Task: estimate the r²SCAN ΔSCF on r²SCAN+rVV10 geometries result for a C atom (in C7H8OSi; bonded to H and 2 C; one of 5 alike) of the adsorbed product of the step O-H* + O-SiPh(OMe)2* → (O)2SiPh(OMe)* + MeOH (earlier: SiPh(OMe)3 binds at O-H and loses OMe as MeOH) on a-SiO₂ functionalized with OH at 4.1 groups/nm² (at a coverage of 0.69/nm²) (remark: not checked against measurements; one small patch, and a learned potential made the glass; the surface is metastable, as it has a lower form; the product may have lower forms).
Answer: core-level C 1s binding-energy shift (relative to C bonded to H and 2 C in gaseous SiPh(OMe)3, a mean over 2 such atoms) 0.20 eV, initial-state part of the C 1s shift (relative to C bonded to H and 2 C in gaseous SiPh(OMe)3, a mean over 2 such atoms) 0.70 eV and final-state (screening) part of the C 1s shift (relative to C bonded to H and 2 C in gaseous SiPh(OMe)3, a mean over 2 such atoms) -0.50 eV

Q: What does PBEsol ΔSCF on r²SCAN+rVV10 geometries give for a C atom (in C3H5O2; bonded to 3 H and C) of reacted EtCOOH (split into C3H5O2 (on Zr) and H (on O)) on clean (1̄11)-oriented monoclinic ZrO₂ surface (at a coverage of 0.75/nm²) (remark: not checked against measurements; other products may be lower)?
A: The C 1s BE shift relative to the free EtCOOH molecule (C bonded to 3 H and C) is -0.89 eV.